Calculated properties

MgNi4O8 (space group R-3m) by r²SCAN+U, with HSE06's ε∞ -> total (electronic + ionic) dielectric constant 10.1
LuAgSn (space group P-62m, No. 189) by r²SCAN -> average volume per atom 22.5 Å³/atom
SrCaMgSi$_{2}$O$_{7}$ (space group P2$_{1}$, No. 4) by HSE -> computed electronic band gap 6.31 eV
BiInO3 (space group Pna21), neutral O vacancy by r²SCAN -> change in total cell magnetization due to one vacancy 0.00 μB
Mg$_{2}$NbN$_{3}$ (space group C2/c, No. 15) by MS2 -> enthalpy of formation -1.09 eV atom⁻¹
Mg2AuAl (space group Cmcm) by r²SCAN -> average volume per atom 18.5 Å³/atom
Ca$_{12}$Fe$_{4}$GaAl$_{3}$Zr$_{8}$Si$_{4}$O$_{48}$ (space group C2, No. 5) by r²SCAN+U -> net magnetization 0.00 Bohr magnetons per atom
AgHg$_{2}$BS$_{4}$ (space group I-42m, No. 121) by r²SCAN, harmonic -> min ω$_{opt}$(Γ) (r2SCAN, < 0 if imaginary) 8 cm⁻¹, highest zone-centre mode frequency from r²SCAN, neglecting LO–TO splitting 589 cm⁻¹, r2SCAN minimum phonon frequency ω$_{min}$ over cell-doubling modes (< 0 if imaginary) 17 cm⁻¹, r2SCAN most negative phonon frequency (0 if no imaginary modes) 0 cm⁻¹, max. phonon freq. (r2SCAN) 624 cm⁻¹, ⟨ω$_{ph}$⟩ (r2SCAN) 223 cm⁻¹
HgC$_{3}$NH$_{10}$I$_{3}$ (space group P2$_{1}$/c, No. 14) by HSE -> computed smallest direct band-gap energy E$_{g}$,dir 3.12 eV
CsTe$_{4}$ (space group P2$_{1}$/c, No. 14) by the study of doping limits (r²SCAN+rVV10, against HSE06's band edges) -> n-type doping limit (E$_{CBM}$ − E$_{F}$) 0.277 eV, p-type pinning level E$_{pin}$ − E$_{VBM}$ -0.59 eV
(010)-oriented ZrTa$_{2}$C$_{3}$ surface (space group Immm, No. 71) by the study of adsorption in BEEF-vdW (on RPBE's structures) -> standard deviation σ$_{BEEF}$ of the binding energy of adsorbed CO 0.13 eV
AcOCl (space group P4/nmm, No. 129) by G0W0 with spin-orbit coupling -> computed electronic band gap 6.38 eV